First-principles data

optB86b-vdW on r2SCAN geometries predicts that the point defect $\mathrm{Cd_{i}}$ in Ta$_{4}$N$_{5}$ (I4/m, #87) (remark: not checked against measurements) has a solution energy (against bulk Cd) of 4.30 eV. detailed balance with unit sticking on rev-vdW-DF2 gives AlH(CH$_{3}$)Cl on the Al-terminated (100) surface of NiAl (remark: this method missed its lab check on binding energies) a log10 of the desorption rate constant in s⁻¹ (200 °C) of -8.7, a log10 of the desorption rate constant in s⁻¹ (300 °C) of -4.2 and a log10 of the desorption rate constant in s⁻¹ (400 °C) of -1.0. PBE0-D3(BJ)//ωB97X-D3(BJ) gives the post-reaction complex of the abstraction W(CH$_{3}$)$_{6}$ + NH$_{2}$ → W(CH$_{2}$)(CH$_{3}$)$_{5}$ + NH$_{3}$ in the gas phase (doublet) (remark: not checked against measurements) an enthalpy at 298 K relative to the separated reactants of -76.3 kJ/mol. DFT-HSE06 gives a near-interface Ge vacancy in SiO$_{2}$/Si$_{0.5}$Ge$_{0.5}$(001) (Si$_{0.5}$Ge$_{0.5}$ pseudomorphic to Si) (9.1 Å into the Si0.5Ge0.5 from interface 2, at a site bonded to 2 Ge + 2 Si) (remark: one site in one model; not converged with the cell's size; this method missed its lab check) a vertical level above valence band of Si0.5Ge0.5 (charge 0 to -1) of 0.30 eV, a relaxation energy after the vertical transition (charge 0 to -1) of 0.16 eV, a vertical level above valence band of Si0.5Ge0.5 (charge -1 to 0) of -0.01 eV, a relaxation energy after the vertical transition (charge -1 to 0) of 0.16 eV and a mass-weighted displacement ΔQ between the charge states (0/-1) of 2.5 amu^½ Å. DFT-r2SCAN gives the Σ3 (110) twist grain boundary in bcc Mo (pulled along its normal at 0 K with the lateral lattice held, 39-site bicrystal 2.7 Å across at its narrowest with boundaries 15 Å apart) (remark: not checked against measurements) a change in the ideal tensile strength from the perfect crystal's (that being pulled the same way in its smallest cell) of -10.5 %. transition-state theory on r2SCAN+rVV10 gives the reaction O-Ta(NMe2)2(OH)2* + H2O → O-Ta(NMe2)(OH)3* + HNMe2 (co-reactant's ligand exchange; following O-H* + Ta(NMe2)5 → O-Ta(NMe2)4* + HNMe2 and then O-Ta(NMe2)4* + H2O → O-Ta(NMe2)3(OH)* + HNMe2 and then O-Ta(NMe2)3(OH)* + H2O → O-Ta(NMe2)2(OH)2* + HNMe2; the grafted Ta is bonded to one O and one OH of the surface) on OH-terminated α-cristobalite SiO$_{2}$(101) with 4.9 OH nm⁻² as single silanols (1.63 nm² cell) (remark: this method missed its lab check on barriers; the products lie above the transition state) a log10 of the rate of crossing the barrier in s⁻¹ (from the gas at 1 Torr, per free site, 400 °C) of 5.0, a log10 of the rate constant of crossing the barrier in s⁻¹ (from the adsorbed state, 100 °C) of 8.8, a log10 of the rate constant of crossing the barrier in s⁻¹ (from the adsorbed state, 200 °C) of 9.5, a log10 of the rate constant of crossing the barrier in s⁻¹ (from the adsorbed state, 300 °C) of 10.0 and a log10 of the rate constant of crossing the barrier in s⁻¹ (from the adsorbed state, 400 °C) of 10.4. DD-r2SCAN gives interstitial Fe in monoclinic HfO2 (P21/c) (net spin 3 μB at charge +3 and 4 μB at charge +2) (remark: a lower electronic state was found; the host also self-traps holes; such barriers missed their lab check, and real ones can be far lower) a classical capture barrier from the configuration-coordinate curves (hole capture at charge +2) of 0.12 eV and a Marcus capture barrier (hole capture at charge +2) of 0.09 eV. PBEsol on rescaled r2SCAN geometries gives the point defect $\mathrm{O_{i}}$ in ZrC (Fm$\bar{3}$m, #225) (O takes a site of C and pushes that atom out, under 1 bar each of H2O and H2, if no compound forms) (remark: not checked against measurements) a log10 of the solubility in O atoms per host atom (100 °C) of -19.6, a log10 of the solubility in O atoms per host atom (400 °C) of -11.1 and a log10 of the solubility in O atoms per host atom (800 °C) of -7.1. DFT-r2SCAN gives O at a vacancy of Nb near Nb on Al's site in AlNb$_{3}$ (Pm$\bar{3}$n, #223) (remark: the lattice has imaginary phonons in one or more functionals; may depend on the cell's size) a relaxation volume (216-site supercell) of 3.9 Å³, a distance from the defect atom to the nearest Nb atom of 2.00 Å and a Bader charge of the O defect atom of -1.29 e. r2SCAN+rVV10 predicts that a free-standing (100) film of 6 cation layers cut from polar orthorhombic (Pca21) ZrO2 (polar axis c, 1×2 cell, bare, doped with 1 Sn for Zr per 51 Å² cell, dopants in the second cation layer) (remark: not checked against measurements) has a solution energy (taking up rutile SnO2 and giving off monoclinic ZrO2) of 0.208 eV per Sn and a change on doping in the vacuum-level step (face near the dopants minus far face) of 0.19 eV. RPBE//rev-vdW-DF2 predicts that the reaction Co(tmeda)Cl2* → CoCl2* + tmeda* on Si-terminated CoSi2(111) precovered with 16.1 Si per nm² (1.49 nm² cell, tmeda: tetramethylethylenediamine) (remark: the clean surface was searched harder than the layer; only an estimate, as no saddle converged; a reactant or product has no intact minimum) has an energy of the transition state less that on the clean surface, both relative to the gas of 0.06 eV. optB88-vdW//rev-vdW-DF2 predicts that the bond scission of adsorbed Al(C$_{2}$H$_{5}$)F$_{2}$ that gives AlF$_{2}$* and C$_{2}$H$_{5}$* on the Al-terminated (10$\bar{1}$1) surface of Ni$_{2}$Al$_{3}$ (remark: the same calculation in rev-vdW-DF2 missed its lab check) has an activation barrier from the adsorbed reactant of 0.57 eV and an energy of the transition state relative to the gas-phase reactant of -1.91 eV. harmonic transition-state theory on r2SCAN+rVV10//rev-vdW-DF2 gives Ni(acac)2* + O* → Ni(acac)* + CH$_{3}$C(O)$_{2}$CHC(CH$_{3}$)O* on Ni(111) (acac: acetylacetonate) (remark: the same calculation in rev-vdW-DF2 missed its lab check on barriers; its magnetic state may differ from rev-vdW-DF2's) a log10 of the forward rate constant in s⁻¹ (200 °C, per site at unit coverages) of -0.8, a log10 of the forward rate constant in s⁻¹ (300 °C, per site at unit coverages) of 1.9 and a log10 of the forward rate constant in s⁻¹ (400 °C, per site at unit coverages) of 3.7. DFT-r2SCAN gives fluorine trapped by the zirconium vacancy in ZrB$_{2}$ (P6/mmm, #191) (F next to 1 B) a shortest F-B distance of 1.60 Å and a distance of F from the nearest ideal Zr site (a vacated one) of 1.24 Å. DFT-r2SCAN gives O on As's site next to a vacancy of Al in zinc-blende AlAs (F-43m) (in its lowest form at each charge) (remark: the spin is unsure; not checked against measurements) a lowest principal value of the elastic dipole (positive if it expands the crystal) (charge 0) of -20.0 eV, a middle principal value of the elastic dipole (positive if it expands the crystal) (charge 0) of -20.0 eV and a highest principal value of the elastic dipole (positive if it expands the crystal) (charge 0) of -3.2 eV. optB88-vdW//rev-vdW-DF2 predicts that CCC on Al/Ru-terminated RuAl(110) (remark: the same calculation in rev-vdW-DF2 missed its lab check) has a formation energy (against CH4(g) and H2(g)) of 4.86 eV.